Simulation summary

PBEsol run on BaB6 (space group Pm-3m), (110) surface, 12.0 Å film finished: E_surf = 2.83 J m⁻²